{"formula": "Mg2O12Te3Zn", "sg": "P-31m, No. 162", "xc": "HSE06", "calculated fundamental gap including spin–orbit effects [eV]": 3.42, "mass density [g/cm3]": 5.54, "energy relative to competing phases [meV atom⁻¹]": 66}
{"formula": "As16CaMg7Si8", "sg": "P1, No. 1", "xc": "HSE06", "calculated fundamental gap including spin–orbit effects [eV]": 2.03}